According to PBEsol, the (110) CrNi5Zn4 surface (P4/mmm) (3.6 Å thick layer) has a specific surface energy of 2.08 J m⁻².

At the BLYP level, Al incorporated on the Sc sublattice (Al(Sc)) in BiO6Ru2Sc (R3) (on 1 of 4 sublattice sites) (remark: doubtful: it includes the strain energy of another functional's geometry) shows a substitution energy E_sub of 2.23 eV.

According to r²SCAN+SOC, Au incorporated on the Ag sublattice (Au(Ag)) in Ag2ScSr (P4/mmm) (on 1 of 16 sublattice sites) (remark: doubtful: it includes the strain energy of another functional's geometry) has a substitution energy E_sub of -1.29 eV.

According to HSE06, the (100) CaScSe2 surface (P4/nmm) (7.9 Å thick layer) has an E_vac − EF of 2.61 eV.